Calculated properties

- GaF3(01-12) plus one GaF3 unit, added Ga atom (originally bonded to 6 F) carrying 1 OCH3 (the surface has 1 F fewer), 2.01 nm² supercell: r2SCAN+rVV10 (remark: a state may be metastable) Bader charge of the Ga atom 2.14 e, total Bader charge of the ligands -0.57 e, outward displacement of the Ga atom -0.01 Å, length of the Ga atom's shortest bond to the surface 1.91 Å, number of the Ga atom's remaining bonds to the surface 4
- p(2×1)-O/Mo(110) (0.5 ML, threefold hollow), O atom (in C11H19O2; bonded to C, and to 2 Mo of the surface; one of 2 alike) of reacted 2,2,6,6-tetramethyl-3,5-heptanedione (enol) (split into C11H19O2 (on Mo) and H (on O)), at a coverage of 0.55/nm²: r2SCAN on r2SCAN+rVV10 geometries (remark: other products may be lower) Bader charge of O (ground state) -1.22 e, Bader charge of O (with the core hole, counting its charge) -0.78 e, adsorbate's gain of Bader electrons with the core hole (which overstates the charge transfer) 0.69
- aqueous cleavage of the Si-N bond of Si(SiH3)3-NHSiH3 (a cluster model of silicon-rich nitride) by F⁻, 3 additional explicit water molecules, 1 M etchant, associative mechanism: ωB97M-V/SMD//B3LYP-D4 (remark: this method missed its lab check; the vibrations don't confirm a saddle; ωB97M-V's Si-N barriers are far below those from measured etch rates) Gibbs energy barrier at 25 °C (largest rise from the reactants or any minimum reached first) 74.0 kJ/mol, log10 of the Eyring rate per bond in s⁻¹ (25 °C, 1 mol/L of etchant) -0.2, log10 of the second-order Eyring rate constant per bond in L mol⁻¹ s⁻¹ (25 °C, dilute limit) -0.2
- near-interface C_O in an a-Al2O3/a-In3GaZn2O8 stack, depth in a-In3GaZn2O8 = 5.3 Å, relative to interface 1: HSE06 (remark: one site in one model; a metastable level; the glass itself may hold the carrier; includes a wider rearrangement of the stack; this method missed its lab check) transition level above valence band of amorphous In3GaZn2O8 (+5/+4) 0.28 eV
- transition state of the gas-phase ligand exchange NbH3Cp2 + Zn(C2H5)2 → NbH2(C2H5)Cp2 + ZnH(C2H5), on the singlet potential energy surface: ωB97X-D3(BJ) magnitude of the imaginary frequency 308 cm-1, Nb-Zn distance (additional bond between the two reactants) 2.79 Å, Nb-Zn Mayer bond order (additional bond between the two reactants) 0.32, H-Zn distance (additional bond between the two reactants) 2.01 Å, H-Zn Mayer bond order (additional bond between the two reactants) 0.16, total Hirshfeld charge on the first reactant's atoms 0.16 e
- β-Si3N4(0001) terminated with 6.0 NH2/nm² and 6.0 NH/nm², etch step (*N)SiF3 + HCl(g) + H2O(g) → *NH + H2O(g) + SiClF3(g) (HCl breaking the last Si-N back bond, with H2O as the proton's relay; once the site has reacted with 2 HF; the site also has a dative bond), 1.50 nm² supercell: ωB97M-V//r2SCAN+rVV10 with a CCSD(T) cluster correction (remark: not checked against measurements; other bonds change too; the reference surface relaxed to a lower form) reaction energy (from the separated reactants to the separated products) 0.00 eV
- amorphous ternary oxide containing gallium and zinc in a mole ratio of 2 to 1, Ga atom (bonded to 4 O; 3.86 Å from the defect) at an O vacancy (charge +2; the missing O was bonded to 2 Ga and 1 Zn; nearest metals Zn at 2.2 Å, Ga at 2.9 Å, Ga at 3.4 Å, Ga at 3.4 Å and Zn at 3.4 Å): LAK on r2SCAN geometries (remark: such values missed their lab check; a learned potential made the glass; includes a lasting rearrangement of the glass) quadrupole coupling C_Q of ⁷¹Ga -22.5 MHz
- one N atom on free-standing graphene with a trivacancy: r2SCAN+rVV10 (remark: not checked against measurements; roughly relaxed, and needn't be a minimum or a saddle) energy relative to the free atom (held at the neck of the widest channel) -3.27 eV
- amorphous InGaZnO4 of low density (4.75 g/cm³), O atom (bonded to 2 In, 1 Ga and 1 Zn; 3.38 Å from the defect) at an O vacancy (charge +2; the missing O was bonded to 1 In and 3 Zn; nearest metals Zn at 2.0 Å, Zn at 2.5 Å, In at 2.5 Å, Zn at 2.9 Å and Zn at 3.2 Å): r2SCAN (remark: not checked against measurements; a learned potential made the glass; without the cell's charged background, about 0.2 eV higher per unit of positive charge; with the core hole its sign may differ) initial-state O 1s binding-energy shift (relative to its element's mean in the defect-free film) 1.06 eV, initial-state O 1s binding-energy shift (relative to the same atom without the defect) 0.12 eV
- amorphous Si2N2O with 1.7 NH2, 3.4 OH and 3.4 NH per nm², reaction NH2* + N2H4 → NHNH2* + NH3 (surface group's replacement), cell area 1.18 nm²: r2SCAN+rVV10 (remark: its edge-sharing tetrahedra may be unusually reactive; one patch of a glass that a learned potential made) highest occupied level of the slab (after the step, with any gaseous product gone, relative to vacuum) -5.67 eV, lowest unoccupied level of the slab (after the step, with any gaseous product gone, relative to vacuum) -1.30 eV, change in the cell's outward dipole (after the step, with any gaseous product gone, from the surface before the step) -0.11 e Å
- elementary step CH3CH(CH3)OH* → CH3C(CH3)OH* + H* over Ru(0001) in the presence of 1.3 adsorbed PhEt molecules per nm², 1.59 nm² cell, PhEt: ethylbenzene: harmonic transition-state theory on RPBE//rev-vdW-DF2 (remark: any barrier to entering the layer is left out; may be too fast, as any rise to the separated fragments isn't counted) log10 of the reaction probability per collision from the gas (300 °C, if the layer doesn't block it) -14.8
- perovskite SrTiO3 with 4 Ba for Sr in 8 formula units, one quasi-random cell, (110) film clamped to the lattice of SrRuO3, space group Cc, pseudocubic axes a ≤ b: PBEsol (remark: the same calculation in r2SCAN+rVV10 missed its lab check; functionals give different space groups; for one orientation of the dopants; the cell is polar, so this may be a frozen ferroelectric's response; r2SCAN+rVV10 missed a lab check of how strain shifts anatase's soft mode; omits the quantum motion that keeps real SrTiO3 non-polar) soft-mode frequency along a 149 cm-1, soft-mode frequency along b 149 cm-1, soft-mode frequency along c 66 cm-1, soft-mode share of the ionic permittivity along a 0.11, soft-mode share of the ionic permittivity along b 0.11, soft-mode share of the ionic permittivity along c 0.93
- gaseous SeMe(tBu), name: (tert-butyl)(methyl)selenium: ωB97M-V//ωB97X-D3(BJ) (remark: not checked against measurements) adiabatic ionization energy 7.92 eV
- cubic Al3InP4 [P-43m, No. 215], Ga_In defect, ordered alloy: r2SCAN Bader charge of the Ga atom (defect charge 0) 0.92 e
- c-AsB, H_i-Be_B pair, charge 0, Cs symmetry, atom: the defect's H, with 1 Be and 1 As as neighbours: r2SCAN bond angle Be-H-As 104 degrees
- sapphire (Al2O3), Y_Al-Ga_Al pair, charge +1, spin 1/2, about C1 symmetry, nucleus: Al with 6 O at 1.80 to 2.02 Å, 2.0 Å from the atom with the most spin: DD-PBE0 on HSE06 geometries quadrupole coupling eQVzz/h of ²⁷Al 4.78 MHz, net spin on the atom (in its Voronoi cell) -0.007 electrons
- reaction NiCp(NO)* + H* → Ni(NO)* + CpH* on Al/Ni-terminated NiAl(110) precovered with 10.7 H per nm², supercell area of 0.94 nm²: harmonic transition-state theory on r2SCAN+rVV10//rev-vdW-DF2 (remark: the same calculation in rev-vdW-DF2 missed its lab check on clean surfaces' barriers; the layer rearranges into a higher form than its reference, and a lower one may exist; the path's real top is probably higher; the barrier may be too low, as DFT didn't follow the whole path; a lower path may have been missed; only an estimate, as no saddle converged; may be too fast, as any rise to the separated fragments isn't counted) log10 of the forward rate constant in s⁻¹ (200 °C, per site at unit coverages) -11.5, log10 of the forward rate constant in s⁻¹ (300 °C, per site at unit coverages) -6.8, log10 of the forward rate constant in s⁻¹ (400 °C, per site at unit coverages) -3.5
- amorphous HfO2 film with W(110) top and bottom electrodes and 6.2 × 10¹⁴ cm⁻² of extra oxygen, H on O's site (1.3 Å outside the electrode's outer plane; nearest its centre are H at 0.0 Å, W at 1.9 Å and W at 2.0 Å) in a stack: PBEsol on r2SCAN geometries (remark: atoms' shifts narrowly missed their lab check; one small model of the interface; the stack has a lower, rebuilt form) initial-state O 1s binding-energy shift caused by the defect (one atom 3.3 Å from the defect's centre) 0.05 eV, initial-state W 4f binding-energy shift caused by the defect (one atom 3.3 Å from the defect's centre) 0.04 eV, initial-state Hf 4f binding-energy shift caused by the defect (one atom 3.6 Å from the defect's centre) 0.06 eV, initial-state W 4f binding-energy shift caused by the defect (one atom 3.7 Å from the defect's centre) -0.02 eV
- clean (001) face of HfO2 in the monoclinic phase, C atom (in C2H5; bonded to 2 H and C, and to Hf of the surface) of reacted AlEt3 (split into C4H10Al (on Hf and O) and C2H5 (on Hf)), at a coverage of 0.95/nm²: HSE06 ΔSCF on r2SCAN+rVV10 geometries (remark: not checked against measurements; the surface is metastable, as it has a lower form; other products may be lower) core-level C 1s binding-energy shift (relative to C bonded to 2 H, C and Al in gaseous AlEt3) -0.87 eV
- reaction of BCl3 with (CH3)3CNH2 to form BCl2NHC(CH3)3 and HCl in the gas phase: transition-state theory with Eckart tunneling on ωB97M-V//ωB97X-D3(BJ) (remark: this method missed its lab check on rates) log10 of the rate constant in cm³ molecule⁻¹ s⁻¹ (100 °C, high-pressure limit) -15.4, log10 of the rate constant in cm³ molecule⁻¹ s⁻¹ (200 °C, high-pressure limit) -15.3, log10 of the rate constant in cm³ molecule⁻¹ s⁻¹ (300 °C, high-pressure limit) -15.2, log10 of the rate constant in cm³ molecule⁻¹ s⁻¹ (400 °C, high-pressure limit) -15.1
- reaction of TaHCl4 with H2 to form TaH2Cl3 and HCl in the gas phase: r2SCAN-D4//ωB97X-D3(BJ) (remark: the same calculation in ωB97M-V missed its lab check on transition metals' reaction enthalpies) reaction enthalpy at 298 K 143.3 kJ/mol
- iridium segregated at the Mo(001)∥TiN(001) coincidence interface, one impurity atom per 0.79 nm², near-coincidence match of 8:9 surface cells, in-plane rotation 45°, misfit accommodated by straining TiN -0.7% and -0.7%: PBEsol (remark: not checked against measurements; an idealized interface, with no sites tried inside the TiN) segregation energy from a substitutional site in bulk Mo (negative if bound) (most stable site) -2.36 eV
- RuCl2(CO)3* → RuCl(CO)3* + Cl* on Al-terminated RuAl(100) with 3.7 Cl nm⁻² preadsorbed, supercell area of 1.07 nm²: optB88-vdW//rev-vdW-DF2 (remark: the same calculation in rev-vdW-DF2 missed its lab check on clean surfaces' barriers; the barrier may be too high, as the path starts above the reactants' lowest state; the search may have missed a lower arrangement of the layer) activation barrier from the adsorbed reactant 0.90 eV, energy of the transition state relative to the gas-phase reactant -3.38 eV
- amorphous ternary oxide containing indium and zinc in a mole ratio of 5 to 1, O atom (bonded to 2 In and 1 Zn; 3.70 Å from the defect) at interstitial H (charge -1; as a hydroxyl; nearest metals Zn at 2.5 Å, In at 2.6 Å, In at 2.9 Å, In at 2.9 Å and In at 3.0 Å): r2SCAN (remark: not checked against measurements; a learned potential made the glass; it may ionize in a larger cell; metals trap two of the electrons, and in HSE06 such forms are almost never as stable as charge +1; without the cell's charged background, about 0.2 eV higher per unit of positive charge; with the core hole its sign may differ) initial-state O 1s binding-energy shift (relative to its element's mean in the defect-free film) -0.51 eV, initial-state O 1s binding-energy shift (relative to the same atom without the defect) -0.03 eV